{"formula": "GeTaSe2", "sg": "P-6m2", "xc": "r2SCAN+rVV10", "bulk modulus B0 [GPa]": 73}